Computed values

HSE06 hybrid DFT gives trigonal CaRuNiO6 (No. 149) (in the unit cell of BaRuNiO6) a net magnetization of 0.22 Bohr magnetons per atom.
HSE12 gives Cu2Sb-type MnAlGe (P4/nmm) (+2% biaxial strain in the (110) plane) a net magnetization of 1.32 Bohr magnetons per atom. Measurements on unstrained MnAlGe (Cu2Sb type, P4/nmm) find a saturation moment per atom of 0.567 μB.
DFT-LDA predicts that rhombohedral Mn2Pb3Se2Te3 (No. 160) (remark: not the ground state) has a net magnetization of 1.00 Bohr magnetons per atom.
DFT (PBEsol) predicts that MnO (P63mc) (on the lattice of CdO) has a net magnetization of 2.50 Bohr magnetons per atom.